crystal	system	functional	remark	result
gaseous AlH2(NiPr2)	name: (diisopropylamido)dihydridoaluminium	CCSD(T)//ωB97X-D3(BJ)	not checked against measurements; the ion is at best metastable	AEA -0.02 eV; VDE of the anion 0.63 eV
gaseous Pd(dmap)	name: (1-dimethylamino-2-propoxo)palladium	ωB97M-V//ωB97X-D3(BJ)	not checked against measurements	EA (adiabatic, to the rearranged anion) 0.76 eV
gaseous Ge(OH)(iPr-amd)	name: (N,N'-diisopropylacetamidinato)(hydroxo)germanium	ωB97M-V//ωB97X-D3(BJ)	not checked against measurements; the ion is at best metastable; a dipole-bound anion wouldn't show in this basis	EA (adiabatic, to the rearranged anion) -0.04 eV
gaseous ZrCl4(NCMe)	name: (acetonitrile)tetrachlorozirconium	r²SCAN-D4//ωB97X-D3(BJ)	not checked against measurements; the ion may have a lower form	EA (adiabatic, to the rearranged anion) 1.54 eV
gaseous Sc(OAc)2	name: bis(acetato)scandium	ωB97M-V//ωB97X-D3(BJ)	not checked against measurements	AEA 0.02 eV
gaseous MgH(NiPr2)	name: (diisopropylamido)hydridomagnesium	CCSD(T)//ωB97X-D3(BJ)	not checked against measurements; the ion is at best metastable	AEA 0.07 eV; VDE of the anion 0.85 eV
gaseous HfO2	name: hafnium dioxide	CCSD(T)//ωB97X-D3(BJ)	-	AEA 2.10 eV